Simulation summary

Ga<sub>4</sub>CdMgO<sub>8</sub> (R3m); WC (remark: doubtful: it includes the strain energy of another functional's geometry); formation energy referenced to the R3m phases of MgGa<sub>2</sub>O<sub>4</sub> and CdGa<sub>2</sub>O<sub>4</sub>: -3.253 meV/atom